Simulation summary

PBEsol on r²SCAN+rVV10 geometries predicts that an unsupported 6-cation-layer (010) slab cleaved from ferroelectric o-Hf0.5Zr0.5O2 (Pca21) (polar axis c, Hf and Zr in alternate planes, 2×1 cell, bare, doped with 2 Gd for Hf and 1 O vacancy per 53 Å² cell, dopants in the outermost cation layer) (remark: the same calculation in r2SCAN+rVV10 missed its lab check; the doped film is only metastable with the dopants in the middle; includes a rearrangement of a face with the dopants in the middle) has a segregation energy (mid-film reference, negative values favorable) of 0.068 eV per Gd.